Simulation summary

Os2Al3 (I4/mmm), free-standing 0.44 nm thick (110) film, 2 atomic layers, 300 K, current along [1-1-1]
functional: PBEsol on rescaled r2SCAN geometries
remark: not checked against measurements
ballistic conductance per unit width: 2.60 G₀/nm
ballistic Landauer conductance per cross-sectional area G/A: 0.458 ×10¹⁵ S/m²
area-normalized ballistic conductance relative to bulk: 1.48
σ/σ_bulk (same constant τ): 1.10

pristine GaAs(110) surface with −3.0% strain applied in the surface plane, reaction AsH3(g) → AsH2* + H* (dissociative adsorption; AsH2 goes to the Ga atom and H to the As atom) at two bonded surface atoms (bare Ga and bare As), A = 1.27 nm² per surface cell
functional: r2SCAN+rVV10
remark: this method missed its lab check on barriers
activation energy from the adsorbed state: 1.20 eV
ΔE_TS with reactants at infinite separation as reference: 0.56 eV
reverse activation energy: 0.64 eV

a-Ta2O5 functionalized with OH at 4.7 groups/nm², surface O atom (bonded to 2 Ta, and to Ti of the adsorbate; 2.9 Å below the adsorbate-free surface's top heavy atom) beside the adsorbed product of the step O-Ti(NMe2)3* + H2O → O-Ti(NMe2)2(OH)* + HNMe2 (earlier: Ti(NMe2)4 binds at O-H and loses NMe2 as HNMe2), θ = 0.79 nm⁻²
functional: r2SCAN ΔSCF on r2SCAN+rVV10 geometries
remark: its lab check passed, but had no case like this; one small patch, and a learned potential made the glass; the surface is metastable, as it has a lower form; the product may have lower forms
O 1s core-level binding energy (CLBE, from the surface's pre-adsorption vacuum level, aligned to one measured peak): 535.15 eV
O 1s core-level shift with respect to the substrate line: -0.09 eV
initial-state term of ΔE_B(O 1s) relative to the substrate line: -0.05 eV
screening component of the substrate-referenced oxygen 1s binding-energy shift: -0.04 eV

amorphous phase of In-Ga-Zn-O with 1:3:6 cation stoichiometry, O atom (bonded to 1 In, 1 Ga and 2 Zn; 3.56 Å from the defect) at interstitial H (charge +1; as a hydroxyl; nearest metals Ga at 2.4 Å, Ga at 2.5 Å, Zn at 2.8 Å, In at 3.4 Å and Zn at 3.5 Å)
functional: r²SCAN
remark: such values missed their lab check; a learned potential made the glass; the sign means little, as η is near 1
¹⁷O quadrupole coupling constant (C_Q): 3.18 MHz
EFG tensor asymmetry: 0.98